Computed values

Task: estimate the hybrid DFT (HSE06) result for LiCuGa<sub>2</sub>Se<sub>4</sub> [I-42m] ([100] axis strained by +1%, remaining dimensions unchanged) (remark: without LO-TO splitting).
Answer: top zone-centre optical mode 365 cm-1

Task: estimate the PET-OMAD-S (machine-learned potential) result for ordered Cd<sub>0.2</sub>Hg<sub>0.4</sub>Zn<sub>0.4</sub>Se [R3m] (+3.6% biaxial strain in (0001), no Poisson relaxation) (remark: without LO-TO splitting).
Answer: top zone-centre optical mode 206 cm-1

Task: estimate the DFT-PBEsol result for AgHg<sub>2</sub>BSe<sub>4</sub> [I-4] (remark: without LO-TO splitting).
Answer: top zone-centre optical mode 541 cm-1

Task: estimate the hybrid DFT (HSE06) result for NbNiSn [F-43m] (under an applied pressure of 4.5 GPa) (remark: without LO-TO splitting).
Answer: top zone-centre optical mode 235 cm-1

Task: estimate the HSEsol result for Sn<sub>2</sub>PbSi [P-6m2] (remark: without LO-TO splitting).
Answer: top zone-centre optical mode 418 cm-1

Task: estimate the GAM result for ordered Ga<sub>0.25</sub>Al<sub>0.75</sub>P<sub>0.5</sub>Sb<sub>0.5</sub> [R3m] (remark: without LO-TO splitting).
Answer: top zone-centre optical mode 420 cm-1

Q: What does DFT-PBEsol give for La<sub>2</sub>CuSi [Fm-3m] (remark: without LO-TO splitting)?
A: The top zone-centre optical mode is 214 cm-1.

Q: What does DFT (r2SCAN) give for TlScF6 [R-3] (remark: doubtful: it relaxed to a cell whose proportions differ from the given one's by over 8%; without LO-TO splitting)?
A: The top zone-centre optical mode is 581 cm-1.

Task: estimate the DFT-PBEsol result for monoclinic Cu2SiS3 [Cc] (+2.4% uniaxial strain along [001]) (remark: without LO-TO splitting).
Answer: top zone-centre optical mode 538 cm-1

Task: estimate the DFT (r2SCAN) result for ordered In<sub>0.2</sub>Al<sub>0.8</sub>Sb<sub>0.6</sub>As<sub>0.4</sub> [R3m] (with the lattice vectors of GaAl<sub>4</sub>Sb<sub>3</sub>As<sub>2</sub>) (remark: without LO-TO splitting).
Answer: top zone-centre optical mode 382 cm-1

Task: estimate the hybrid DFT (HSE06) result for ordered CsBa<sub>0.25</sub>Sr<sub>0.75</sub>Bi [I-42m] (under biaxial strain of -0.8% in the (001) plane) (remark: without LO-TO splitting).
Answer: top zone-centre optical mode 134 cm-1

Task: estimate the DFT-PBEsol result for LuO<sub>2</sub> [P-1] (remark: without LO-TO splitting).
Answer: top zone-centre optical mode 963 cm-1